Calculated properties

[r²SCAN+rVV10] MnHfSe4 (P2/m), T = 300 K: phonon frequency at 50% of cumulative κ_lat (grain size 100 nm) = 47 cm^-1, phonon frequency at 90% of cumulative κ_lat (grain size 100 nm) = 118 cm^-1
[r2SCAN] β-LaSc3(BO3)4 (R32), T = 600 K: phonon frequency at 50% of cumulative κ_lat (grain size 100 nm) = 123 cm^-1, phonon frequency at 90% of cumulative κ_lat (grain size 100 nm) = 424 cm^-1
[r2SCAN] ErAsSe (Pnma), at 300 K: phonon frequency at 50% of cumulative κ_lat (grain size 100 nm) = 89 cm^-1, phonon frequency at 90% of cumulative κ_lat (grain size 100 nm) = 154 cm^-1
[r2SCAN] nabimusaite (KCa12Si4O18(SO4)2F), T = 300 K: phonon frequency at 50% of cumulative κ_lat (grain size 100 nm) = 72 cm^-1, phonon frequency at 90% of cumulative κ_lat (grain size 100 nm) = 220 cm^-1
[r²SCAN+U] double perovskite Ba2MnMoO6 (Fm-3m), T = 300 K: phonon frequency at 50% of cumulative κ_lat (grain size 100 nm) = 93 cm^-1, phonon frequency at 90% of cumulative κ_lat (grain size 100 nm) = 232 cm^-1
[r2SCAN] ZnGa2Se2S2 (C2), T = 300 K: phonon frequency at 50% of cumulative κ_lat (grain size 100 nm) = 56 cm^-1, phonon frequency at 90% of cumulative κ_lat (grain size 100 nm) = 105 cm^-1
[r²SCAN+rVV10] SbBO3 (P21/c), T = 300 K: phonon frequency at 50% of cumulative κ_lat (grain size 100 nm) = 54 cm^-1, phonon frequency at 90% of cumulative κ_lat (grain size 100 nm) = 378 cm^-1
[r2SCAN] LuBi2O4I (P4/mmm), T = 300 K: phonon frequency at 50% of cumulative κ_lat (grain size 100 nm) = 73 cm^-1, phonon frequency at 90% of cumulative κ_lat (grain size 100 nm) = 313 cm^-1
[r2SCAN] Ta2O5 (Cm), T = 300 K: phonon frequency at 50% of cumulative κ_lat (grain size 100 nm) = 66 cm^-1, phonon frequency at 90% of cumulative κ_lat (grain size 100 nm) = 339 cm^-1
[r²SCAN+rVV10] PdSeO3 (P21/m), T = 300 K: phonon frequency at 50% of cumulative κ_lat (grain size 100 nm) = 66 cm^-1, phonon frequency at 90% of cumulative κ_lat (grain size 100 nm) = 223 cm^-1
[r2SCAN] Tb2Cu(SO4)2(TeO3)2 (P-1), T = 300 K: phonon frequency at 50% of cumulative κ_lat (grain size 100 nm) = 52 cm^-1, phonon frequency at 90% of cumulative κ_lat (grain size 100 nm) = 268 cm^-1
[r2SCAN] Cu2CdGeSeS3 (Cm), at 300 K: phonon frequency at 50% of cumulative κ_lat (grain size 100 nm) = 40 cm^-1, phonon frequency at 90% of cumulative κ_lat (grain size 100 nm) = 82 cm^-1
[r2SCAN] CdZnS2 (Pmc21), T = 300 K: phonon frequency at 50% of cumulative κ_lat (grain size 100 nm) = 56 cm^-1, phonon frequency at 90% of cumulative κ_lat (grain size 100 nm) = 128 cm^-1
[r²SCAN+rVV10] BaMn2Bi2 (I4/mmm), T = 300 K: phonon frequency at 50% of cumulative κ_lat (grain size 100 nm) = 45 cm^-1, phonon frequency at 90% of cumulative κ_lat (grain size 100 nm) = 96 cm^-1
[r2SCAN] Mg2GaCr3S8 (R-3m), T = 300 K: phonon frequency at 50% of cumulative κ_lat (grain size 100 nm) = 75 cm^-1, phonon frequency at 90% of cumulative κ_lat (grain size 100 nm) = 229 cm^-1
[r2SCAN] Sr4N2HBr (R-3m), T = 300 K: phonon frequency at 50% of cumulative κ_lat (grain size 100 nm) = 77 cm^-1, phonon frequency at 90% of cumulative κ_lat (grain size 100 nm) = 150 cm^-1
[r²SCAN+rVV10] Ba2GeSe4 (Ama2), T = 300 K: phonon frequency at 50% of cumulative κ_lat (grain size 100 nm) = 31 cm^-1, phonon frequency at 90% of cumulative κ_lat (grain size 100 nm) = 106 cm^-1
[r2SCAN] Mg2OSe (Pmmn), T = 300 K: phonon frequency at 50% of cumulative κ_lat (grain size 100 nm) = 121 cm^-1, phonon frequency at 90% of cumulative κ_lat (grain size 100 nm) = 382 cm^-1
[r2SCAN] Zn2SiSe4 (I-42m), at 600 K: phonon frequency at 50% of cumulative κ_lat (grain size 100 nm) = 48 cm^-1, phonon frequency at 90% of cumulative κ_lat (grain size 100 nm) = 86 cm^-1
[r²SCAN+rVV10] Sr5TeSe4 (I4/m), T = 600 K: phonon frequency at 50% of cumulative κ_lat (grain size 100 nm) = 66 cm^-1, phonon frequency at 90% of cumulative κ_lat (grain size 100 nm) = 107 cm^-1
[r2SCAN] Ce3AlVS7 (P63), T = 300 K: phonon frequency at 50% of cumulative κ_lat (grain size 100 nm) = 47 cm^-1, phonon frequency at 90% of cumulative κ_lat (grain size 100 nm) = 153 cm^-1
[r²SCAN+U] LaUO2Cl2 (P4mm), at 600 K: phonon frequency at 50% of cumulative κ_lat (grain size 100 nm) = 74 cm^-1, phonon frequency at 90% of cumulative κ_lat (grain size 100 nm) = 368 cm^-1
[r²SCAN+U] ZnCr2O4 (Fd-3m), at 600 K: phonon frequency at 50% of cumulative κ_lat (grain size 100 nm) = 110 cm^-1, phonon frequency at 90% of cumulative κ_lat (grain size 100 nm) = 276 cm^-1
[r2SCAN] α-B6O, T = 600 K: phonon frequency at 50% of cumulative κ_lat (grain size 100 nm) = 276 cm^-1, phonon frequency at 90% of cumulative κ_lat (grain size 100 nm) = 611 cm^-1